Computed values

Compound & Symmetry & System & Theory & Remark & Result \\
\hline
Cd2Zn3S4Se & I-4m2, #119 & - & PBE0+SOC & - & computed minimum direct band gap 2.861 eV \\
ZrTa2C & P6_3/mmc, #194 & - & PET-OMat-S (machine-learned potential) & without LO-TO splitting & highest phonon wavenumber at q = 0 (without LO–TO splitting) 616 1/cm \\
CaMg2Ag3 & P4/mmm & - & optPBE-vdW & - & lowest zone-centre optic mode frequency (negative when imaginary) 64.17 1/cm \\
LuGeS & P4/nmm, #129 & - & PBEsol & - & lowest zone-centre optic mode frequency (negative when imaginary) 72.64 1/cm \\
GaAl2BP4 & Amm2 & - & LAK & - & computed minimum direct band gap 1.512 eV \\
Fe2Co3Ge & P-3m1 & -3% uniaxial strain along [0001], other dimensions held & PBEsol & without LO-TO splitting & highest phonon wavenumber at q = 0 (without LO–TO splitting) 306 1/cm \\
InAl2N3 & P-3m1, #164 & uniaxially strained by +1% along [1-100] & rMS-RPBEl & - & average volume per atom 9.9 Å3/atom \\
CuMn2As2O8 & P-1, #2 & - & PBEsol+DMFT & - & largest lasting magnetic moment of any d shell in the paramagnetic regime 4.848 μ_B; maximum equal-time d-shell moment 4.863 μ_B \\
Mn2As5P3 & P1, #1 & - & r²SCAN & - & highest Γ-point phonon frequency of the simulation cell 416.3 1/cm; ΔE_mix vs. P-1 MnP4 and P-1 MnAs4 48.22 meV per atom \\
Y3Sc2AlN6 & C2/m, #12 & - & LDA & doubtful: it includes the strain energy of another functional's geometry & E_form -1.99 eV per atom \\
MgHg2S3 & Cc & - & LDA & - & m_h* (harmonic average over directions) 0.234 mₑ \\
Sc6Au4AlIn & I4/mmm, #139 & - & HISS & - & computed band gap 0.00 eV \\
K2TlInO4 & P2/m, #10 & - & GW (G₀W₀@HSE06) & - & computed band gap 3.05 eV \\
L12 Pd3Sn & Pm-3m, #221 & +1% biaxial strain parallel to (110) & PBEsol & without LO-TO splitting & highest phonon wavenumber at q = 0 (without LO–TO splitting) 207 1/cm \\
Sr2ZnO3 & Imm2, #44 & fixed Sr2CdO3 cell & HSE06 & - & computed band gap 3.20 eV \\
FrLiCuPo2 & I-4m2, #119 & - & PBEsol & without LO-TO splitting & highest phonon wavenumber at q = 0 (without LO–TO splitting) 343 1/cm \\